In2SSe5Y2 (space group #8), -1.5% uniaxial deformation along [001] | r²SCAN+D3(BJ) | lattice constant a: 20.42 Å | cell parameter along the b axis: 4.140 Å | cell length c: 7.016 Å | D_calc: 4.952 g/cc | average nearest-neighbour interatomic distance: 2.630 Å | minimum first-shell coordination distance d_min of Se: 2.530 Å
RuTa2 (space group #123) | PBEsol | formation energy from the elements: -0.3 eV per atom
InScZr (space group #107) | r2SCAN | basal-plane ρe-ph at 300 K: 25.11 micro-ohm cm | c-axis ρe-ph at 300 K: 92.55 micro-ohm cm | total EPC strength λ: 0.357 | electron mean free path at 300 K: 5.385 nm
Li2TlAsI6 (space group R-3) | r²SCAN+SOC | directionally averaged hole effective mass (harmonic mean): 0.454 m_e